Simulation summary

[HSE06] AgGa2LiS4 (I-4, no. 82): calculated E_gap = 3.21 eV
[DSH+SOC] Ga3Al3TeSe2S3 (P31m): calculated E_gap = 2.36 eV
[HSE12s] MgScIrCu (F-43m): calculated E_gap = 0.00 eV
[HSE06] ScInCaSe3 (Cmcm): calculated E_gap = 1.76 eV
[HSE06] Bi2PdPt2 (R-3m, no. 166): calculated E_gap = 0.00 eV
[HSE06] V3Pd (Cmmm): calculated E_gap = 0.00 eV [experimental value: V3Pd (A15, Pm-3n): band gap = 0 eV (a metal, no gap)]
[evGW@r²SCAN] Na2PtSe2 (Cmc21, no. 36), +2.4% uniaxial strain along [010], other dimensions held: calculated E_gap = 2.33 eV
[HSE06] RhRu2 (C2/c, no. 15): calculated E_gap = 0.00 eV
[HSE06] chalcopyrite ZnGeAs2 (I-42d): calculated E_gap = 0.99 eV [experimental value: band gap = 1.15 eV]
[r²SCAN+D3(BJ)] O2RbSc (P4/nmm, no. 129), at 3 GPa: calculated E_gap = 4.13 eV
[HSE06] W2GaC (R3m), +2.4% biaxial strain in the (0001) plane: calculated E_gap = 0.00 eV
[DD-RSH-CAM] BeNaP (P63/mmc, no. 194): calculated E_gap = 2.38 eV